1. otherwise hydrogen-saturated 2×1 silicon (001) surface, band of the bend of SiH bonded to three Si (4 modes per cell) at the reacting site after the step Cl* + H* → HCl(g) (with one atom from each of two neighbouring top atoms that aren't dimerised (SiH-Cl and SiH-H); each site atom also has an outer H), 2.4 nm² per periodic cell: PBEsol (remark: not checked against measurements; the product may have lower forms; rough, from few k-points) infrared intensity (per cell, summed over both in-plane directions) 1200 km/mol
2. a-SiO2 with 4.1 surface OH sites per nm², band of the antisymmetric Si-O stretch of O bonded to two Si (the higher in wavenumber of 2 such; one mode per cell) at the reacting site after the step O-H* + O-SiMe2(NMe2)* → (O)2SiMe2* + HNMe2 (earlier: SiMe2(NMe2)2 binds at O-H and loses NMe2 as HNMe2), 1.5 nm² per periodic cell: PBEsol (remark: not checked against measurements; one small patch, and a learned potential made the glass; the product may have lower forms; rough, from few k-points) infrared intensity (per cell, summed over both in-plane directions) 270 km/mol